| compound | case | functional | remark | result |
|---|---|---|---|---|
| HCHO adsorbed on Si-terminated CoSi2(111) precovered with 16.1 Si per nm² | 1.12 nm² cell | RPBE//rev-vdW-DF2 | the same calculation in rev-vdW-DF2 missed its lab check on clean surfaces | adsorption energy (negative if bound) -0.88 eV; change in adsorption energy from the clean surface (positive if weaker) -0.36 eV |
| Sb(OEt)3 adsorbed on hydroxylated α-Al2O3(0001), with 15.3 bridging OH per nm² | coverage 0.73 per nm², intact | rev-vdW-DF2//r2SCAN+rVV10 | not checked against measurements | adsorption energy (negative if bound) -1.27 eV |
| adsorbed F atom on the bare (111) surface of copper | coverage of 1.14 nm⁻² | rev-vdW-DF2 | the same calculation in r2SCAN+rVV10 missed its lab check | adsorption energy (negative if bound) -4.07 eV; adsorption energy (against half a free F2 molecule) -2.89 eV |
| Si2Cl6 adsorbed on amorphous Si3N4 with 4.3 NH2 and 4.3 NH per nm² | coverage 0.86 per nm², intact | ωB97M-V//r2SCAN+rVV10 | not checked against measurements; one small patch, and a learned potential made the glass; the surface is metastable, as it has a lower form | adsorption energy (negative if bound) -1.19 eV |